DFT results

interstitial N in a stack of amorphous HfO2 between TaN(001) electrodes, 2.1 Å from the electrode's outer plane at interface 1, 8.0×10¹³ per cm²
functional: HSE
remark: one site in one model; not checked against measurements
formation energy with EF at the electrode Fermi level, relative to N2 molecules: -2.75 eV

amorphous InGaZnO4, Ga atom (bonded to 5 O; 3.49 Å from the defect) at interstitial H (charge -1; as H on metal; nearest metals Zn at 1.7 Å, Zn at 1.8 Å, Ga at 3.0 Å, Ga at 3.0 Å and Zn at 3.2 Å)
functional: r²SCAN
remark: such values missed their lab check; a learned potential made the glass; usually not the lowest form at this charge
⁷¹Ga quadrupolar coupling constant C_Q: 12.6 MHz
asymmetry ηQ of the quadrupole coupling tensor: 0.73